## HfSSe (#12), ultrathin sheet, thickness of 2 layers
r2SCAN+D3(BJ) results
average distance from each atom to its closest neighbor: 2.581 Å
out-of-plane distance between the outermost atoms: 9.285 Å
average interlayer spacing: 6.097 Å